With optB86b-vdW, we obtain for a two-dimensional structure of HfSTe [P6$_{3}$mc] (4-layer) (remark: doubtful) an average DOS within approximately ±0.2 eV of the Fermi level of 0.295 states/eV per atom.
With PBE0@PBE, we obtain for a two-dimensional structure of SnPb$_{5}$O$_{6}$ [Pm] (1 layer thick) a calculated E$_{g}$^dir of 3.888 eV.
With PET-MAD-S 1.6 (machine-learned potential), we obtain for a neutral vacant N site (next to 6 Hf) in TiHf$_{2}$CN$_{2}$ [P3m1] (24-atom cell, chemical potentials of the pure elements) a defect formation energy of 3.80 eV.
Calculations on In$_{5}$PAs$_{4}$ [R3m] with PBEsol (remark: doubtful) yield a C$_{44}$ of 23.49 GPa, a ν$_{H}$ of 0.304, a Vickers hardness H$_{V}$ from an empirical formula of 3.922 GPa, a polycrystalline longitudinal elastic wave velocity v$_{l}$ of 4.120 km s⁻¹, a shear sound speed (polycrystalline) of 2.187 km s⁻¹ and a θ$_{D}$ from the mean sound velocity of 240.6 K.